compound, space group, system, method, remark, result
Ta4Ga2N, Pbam, "(010) surface, 14.7 Å film", r²SCAN, -, density of electronic states g(E) within roughly 0.2 eV on either side of the Fermi level 0.469 states/eV per atom
ThAu2In, Fm-3m, "(110) surface, 10.0 Å film", r²SCAN, doubtful, density of electronic states g(E) within roughly 0.2 eV on either side of the Fermi level 0.554 states/eV per atom
Co7Rh3, Amm2, "(110) face, 3.9 Å thin film", HISS, -, density of electronic states g(E) within roughly 0.2 eV on either side of the Fermi level 0.214 states/eV per atom; spin polarization near the Fermi level 29.54 %; largest local spin magnetic moment μ_spin 2.458 μB
As2Ni5, Ibam, "(010) face, 11.2 Å thin film", r²SCAN, -, density of electronic states g(E) within roughly 0.2 eV on either side of the Fermi level 0.634 states/eV per atom